DFT results

Crystal & Space group & System & Functional & Remark & Result \\
\hline
polar orthorhombic (Pca21) ZrO2 with Ti on 6.25% of the cation sites & - & (111) film at 0% biaxial strain, one quasi-random Zr30Ti2O64 cell, single domain, axis 1 the long one and 3 along the polarization as counted from fluorite & r2SCAN+rVV10 & not checked against measurements & piezoelectric constant d33,f of a clamped film (along its normal) -2.29 pm/V \\
low-cristobalite SiO2(101) with 4.9 single silanol groups per square nanometre & - & reaction O-Si(SiCl3)Cl2* + H → O-Si(SiCl3)Cl* + HCl (ligand's removal by a hydrogen atom; following O-H* + Si2Cl6 → O-Si(SiCl3)Cl2* + HCl; the grafted Si is bonded to one O of the surface; SiCl3 = trichlorosilyl), 1.63 nm² cell & HSE06-D3(BJ)//r2SCAN+rVV10 & not checked against measurements & adsorption energy before reaction (negative if bound) -0.01 eV; reaction energy (from the separated reactants to the separated products) 0.26 eV; reaction energy (from the separated reactants to the adsorbed products, before desorption) -0.11 eV; desorption energy of the gaseous product 0.37 eV \\
RuH(PF3)2* → Ru(PF3)2* + H* on Ru(0001) & - & - & r2SCAN+rVV10//rev-vdW-DF2 & the same calculation in rev-vdW-DF2 missed its lab check; a bond is so stretched that an adsorbate may be little more than its pieces; a ligand is bound by another atom than usual & activation barrier from the adsorbed reactant 0.37 eV \\
Mo(110) (clean surface) & - & ordered monolayer of the sulfonic acid C4H10O3S (R-SO3H → RSO3* + ½ H2, R = butyl), 4.77 molecules per nm², 1 per cell & rev-vdW-DF2 & this kind of calculation missed its lab check & monolayer thickness (from the uncoated surface's top atom to the molecules', not counting H) 7.2 Å \\
diamond cubic elemental silicon & - & Ni_{Si} center, charge -1, spin 1/2, about Cs symmetry, nucleus: Ni with 4 Si at 2.23 to 2.27 Å, part of the defect and with the most spin & r2SCAN on HSE06 geometries & not checked against measurements; not the lowest state that a search found; the ground state is unsure & quadrupole coupling eQVzz/h of ⁶¹Ni -36.8 MHz \\
Nb- and N-doped o-ZrO2 (Pca2₁), Nb on 3.12% of cation sites and N on 1.56% of anion sites & - & stress-free, one quasi-random Zr31NbO63N cell, single domain, axis 1 the long one and 3 along the polarization as counted from fluorite & DFT-PBEsol & not checked against measurements & elastic constant C11 362 GPa; elastic constant C22 375 GPa; elastic constant C33 367 GPa; elastic constant C23 126 GPa; elastic constant C13 111 GPa; elastic constant C12 142 GPa \\
rutile titanium(IV) oxide & P42/mnm & Mo_{i} center & r2SCAN with HSE06 band edges & a lower state may be missing; the guest may have taken a host atom's site; less sure for a partly filled d or f shell; an unsure finite-size correction; the host's gap is unsure & transition level above valence band (+6/+5) 2.37 eV; transition level below conduction band (+6/+5) 1.01 eV \\
BPSG with an atomic ratio B:P:Si = 3:2:14 (modeled as Si28B6P4O75) & - & one Kr atom, at one cell's lowest site, centred 2.9 Å from the nearest atom of the undisturbed glass, closest contact Kr to O 3.12 Å, at rest & r2SCAN+rVV10 & the glass is a bond-switching model & harmonic wavenumber of the guest with the glass held still (highest mode) 80 cm-1; harmonic wavenumber of the guest with the glass held still (2nd highest mode) 70 cm-1; harmonic wavenumber of the guest with the glass held still (3rd highest mode) 50 cm-1 \\
the gas-phase dissociative ionization e⁻ + RuHF → RuF⁺ + H + 2 e⁻ & - & - & ωB97M-V//ωB97X-D3(BJ) & not checked against measurements; a ground state's spin is unsure & thermochemical threshold energy at 0 K 10.87 eV \\
the reaction CH3CHO* → CH3CO* + H* on Al-terminated RuAl(100) & - & - & optB88-vdW//rev-vdW-DF2 & not checked against measurements & reaction energy (each species adsorbed separately) 0.36 eV \\
the aqueous oxidation of the Ga-Sb bond of GaCl2(H2O)-SbH2 (a cluster model of GaSb) by Br2 & - & 3 further explicit waters, etchant at 1 mol/L, multistep oxidation & r2SCAN-D4/SMD//B3LYP-D4 & this method missed its lab check; no saddle was found, so a constrained structure stands in for it; in ωB97M-V/SMD it lies below a neighboring minimum, so is no barrier from that side; includes the metal's uptake of water; the metal may hold too few waters & Gibbs energy of the first transition state relative to the separated reactants (Sb-Br forms and Br-Br breaks, 25 °C) 9.1 kJ/mol \\
one Cs atom on free-standing monolayer 1H-MoS2 with two neighbouring S vacancies in the upper face & - & - & rev-vdW-DF2 on r2SCAN+rVV10 geometries & the same calculation in r2SCAN+rVV10 missed its lab check & binding energy (at its deepest site, against the free atom, positive if bound) 2.95 eV; energy relative to the free atom (at the transition state for passing through) 8.68 eV; energy relative to an adatom on the pristine sheet (at its deepest site) -1.11 eV; energy relative to an adatom on the pristine sheet (at the transition state for passing through) 10.53 eV \\
outward migration of carbon at the Ir(211) stepped surface & - & 1.4 C atoms/nm², from its most stable site 2.15 to 4.3 Å deep to that up to 2.15 Å deep & BEEF-vdW + harmonic transition-state theory on rescaled rev-vdW-DF2 geometries and vibrations & - & log10 of the rate constant in s⁻¹ (200 °C) -2.1; log10 of the rate constant in s⁻¹ (300 °C) 0.5; log10 of the rate constant in s⁻¹ (400 °C) 2.4 \\
intermediate species in the vapor-phase ligand exchange of IrF6 with BCl3 producing IrClF5 and BCl2F & - & quartet, whose only reacting bonds are the old Ir-F and the new B-F & ωB97X-D3(BJ) & - & Ir-F distance (bond that the reaction breaks) 2.04 Å; Ir-F Mayer bond order (bond that the reaction breaks) 0.39; B-Cl distance (bond that the reaction breaks) 3.74 Å; B-Cl Mayer bond order (bond that the reaction breaks) 0.00; Ir-Cl distance (bond that the reaction forms) 4.45 Å; Ir-Cl Mayer bond order (bond that the reaction forms) 0.00 \\
first transition state in the aqueous cleavage of the Si-Si bond of SiH3-SiH3 (a cluster model of silicon) by HF2⁻ with NH4⁺ & - & 3 further explicit waters, etchant at 1 mol/L, its parts already together, associative path; at this point: Si-F forms & B3LYP-D4/C-PCM & - & Si-Si distance (bond to the leaving group) 2.395 Å; magnitude of the imaginary frequency 122 cm-1; Si-F distance (forming bond) 2.226 Å; angle between the forming bond and the bond to the leaving group 179 degrees \\
Ta4Cl16F4 (solid) & - & molecular crystal, space group I-4, 1 formula unit per primitive cell & r2SCAN+rVV10//rev-vdW-DF2 & the same calculation in rev-vdW-DF2 missed its lab check on differences between like compounds; melting and decomposition are ignored & log10 of the vapor pressure in Pa (25 °C) -2.3; log10 of the vapor pressure in Pa (50 °C) -1.0; log10 of the vapor pressure in Pa (100 °C) 1.1; log10 of the vapor pressure in Pa (150 °C) 2.7; sublimation temperature at a vapor pressure of 1 Torr 402 K \\
NiAl(110) (clean surface) & - & surface Al atom (bonded to 6 Ni and 4 Al, and to O of the adsorbate; 0.1 Å above the adsorbate-free surface's top heavy atom; one of 2 alike) beside intact adsorbed CF3COOH, coverage 1.08 per nm² & RPBE ΔSCF on r2SCAN+rVV10 geometries & its lab check passed, but had no case like this & core-level Al 2p3/2 binding-energy shift (relative to the substrate's own line) 0.25 eV \\
a free-standing (101) film of 3 cation layers cut from tetragonal (P42/nmc) Hf0.5Zr0.5O2 & - & indexed on a 3.6 × 3.6 × 5.2 Å cell, Hf and Zr in alternate planes, bare & r2SCAN+rVV10 & not checked against measurements; only metastable; rough & energy of a triplet state above the singlet 4.6 eV \\
SnO2 (P42/mnm) with a substitutional silicon concentration of 1.1×10²¹ cm⁻³ (4.17% of the tin positions) & - & periodic array of neutral dopants, at the undoped r2SCAN lattice, no spin-orbit coupling & HSE06 on r2SCAN geometries & not checked against measurements & shift on doping of the lowest level into which the valence band edge splits -0.284 eV; spectral weight of the lowest level into which the valence band edge splits 12 %; shift on doping of the second-lowest level into which the valence band edge splits 0.159 eV; spectral weight of the second-lowest level into which the valence band edge splits 84 % \\
LiCaPb & P-6m2 & r2SCAN structure & HSE06 + Boltzmann transport with a constant relaxation time & the same calculation in r2SCAN missed its lab check on Hall coefficients for a constant mean free path & ordinary weak-field Hall coefficient at 295 K (negative if electron-like) (field along a) 18.7 ×10⁻¹⁰ m³/C; ordinary weak-field Hall coefficient at 295 K (negative if electron-like) (field along c) 18.4 ×10⁻¹⁰ m³/C; ordinary weak-field Hall coefficient at 295 K (negative if electron-like) (averaged over directions) 18.6 ×10⁻¹⁰ m³/C \\
2-atom Co cluster on chlorinated monoclinic HfO2(-111), with 2.3 terminal Cl and 6.9 bridging Cl per nm² & - & lowest form found, including any reaction with the surface & r2SCAN+rVV10 & this method missed its lab check; it reacts with the surface, and a lower structure may well be missing; the reference is hcp Co, though this method puts fcc lower & energy per atom relative to the bulk metal 1.93 eV \\
attack of H3PO4(aq) that breaks the Si–N bond of Si(NH2)2(OH)-NHSiH3 (a cluster representing silicon nitride) & - & 3 further explicit waters, etchant at 1 mol/L, associative path & DLPNO-CCSD(T)/CBS//B3LYP-D4 plus ωB97M-V/SMD solvation & this method missed its lab check; probably overstates the barrier, as another protonated group would leave first; ωB97M-V's Si-N barriers are far below those from measured etch rates & Gibbs energy barrier at 25 °C (largest rise from the reactants or any minimum reached first, even off the path) 61.5 kJ/mol; log10 of the Eyring rate per bond in s⁻¹ (25 °C, 1 mol/L of etchant) 2.0 \\
the reaction CN* → C* + N* on Si-terminated CoSi2(111) & - & - & harmonic transition-state theory on rev-vdW-DF2 & this method missed its lab check on barriers; the surface itself rearranges; a much lower path may exist & log10 of the backward rate constant in s⁻¹ (300 °C, per site at unit coverages) 6.9 \\
La+Ta co-substituted Hf0.5Zr0.5O2 with the tetragonal P42/nmc structure (cation-site fractions: 6.25% La, 6.25% Ta) & - & stress-free, one quasi-random Hf14Zr14La2Ta2O64 cell & DFT-HSE06 & the same calculation in r2SCAN+rVV10 missed its lab check & mean static permittivity (at fixed strain) 51.9; lowest principal static permittivity (at fixed strain) 22.2; middle principal static permittivity (at fixed strain) 61.7; highest principal static permittivity (at fixed strain) 71.7 \\
clean p(2×2)-reconstructed Ge(100) surface with asymmetric (buckled) dimers after uptake of 4.7 HBr/nm² & - & 1.28 nm² cell & HSE06//r2SCAN+rVV10 & a rebuilt layer, which a real surface needn't reach; r2SCAN+rVV10 missed its lab check on level shifts & shift of the vacuum level from the unmodified surface (against the potential deep in the slab) 0.98 eV \\
the aqueous cleavage of the Ge-O bond of Ge(OH)3-OSi(OH)3 (a cluster model of SiGe's oxide) by H2O2 (keeping its O-O bond) & - & 3 further explicit waters, etchant at 1 mol/L, associative path & r2SCAN-D4/SMD//B3LYP-D4 & this method missed its lab check; the change with temperature is unreliable & log10 of the Eyring rate per bond in s⁻¹ (80 °C, 1 mol/L of etchant) 4.9 \\
cation-codoped polar orthorhombic HfO2 containing In (3.12% of cation sites) and Ta (3.12% of cation sites) & - & stress-free, one quasi-random Hf30InTaO64 cell, single domain, axis 1 the long one and 3 along the polarization as counted from fluorite & DFT-r2SCAN & not checked against measurements & piezoelectric constant e33 -1.30 C/m²; piezoelectric constant e31 -2.00 C/m²; piezoelectric constant e32 -1.47 C/m²; piezoelectric constant e15 -0.31 C/m²; piezoelectric constant e24 0.62 C/m² \\
Pd2Si (dipalladium silicide) & P-62m & 0.2 at.% excess Si & PBEsol + dilute-defect thermodynamics & the same calculation in r2SCAN missed its lab check on diffusion in compounds; the crystal distorts easily, so it may depend on the cell & effective activation energy at 300 °C of diffusion by the Pd vacancy, formation plus migration (along c) 1.63 eV; effective activation energy at 300 °C of diffusion by the Si vacancy, formation plus migration (along c) 2.52 eV; effective activation energy at 300 °C of diffusion by the Pd interstitial, formation plus migration (along c) 2.71 eV; effective activation energy at 300 °C of diffusion by the Si interstitial, formation plus migration (along c) 0.00 eV \\
an O vacancy near the interface of Hf0.5Zr0.5O2/SiO2 on Si(001) & - & 1.7 Å into the amorphous SiO2 from interface 3, the second interface of SiO2 with Hf0.5Zr0.5O2, at a site bonded to 2 Si & DFT-HSE06 & one site in one model; one charge is only metastable; this method missed its lab check; includes rebonding & mass-weighted displacement ΔQ between the charge states (+1/0) 10.4 amu^½ Å \\
the reaction SiH3* → SiH2* + H* on Si-terminated tetragonal WSi2(112) & - & - & harmonic transition-state theory on optB88-vdW//rev-vdW-DF2 & the same calculation in rev-vdW-DF2 missed its lab check on barriers; no saddle, as the path falls straight to the products & log10 of the forward rate constant in s⁻¹ (200 °C) 7.7; log10 of the forward rate constant in s⁻¹ (300 °C) 8.3; log10 of the forward rate constant in s⁻¹ (400 °C) 8.7; log10 of the backward rate constant in s⁻¹ (300 °C, per site at unit coverages) 6.2 \\
antipolar o-Hf0.5Zr0.5O2 (Pbca) with Sn substituted at 37.5% of the cation sites & - & stress-free, one quasi-random Sn12Hf10Zr10O64 cell & DFT (LDA) & not checked against measurements; the monoclinic phase is strongly distorted & energy relative to the monoclinic phase 26.5 meV per formula unit \\
gaseous SnCl2(OH)⁺ & - & singlet, cation of: dichloro(hydroxo)tin & ωB97X-D3(BJ) & - & shortest Sn-Cl distance (center to ligand) 2.210 Å; longest Sn-Cl distance (center to ligand) 2.220 Å; Sn-O distance 1.884 Å; Cl-Sn-Cl angle 123 degrees; smallest Cl-Sn-O angle 116 degrees; largest Cl-Sn-O angle 122 degrees \\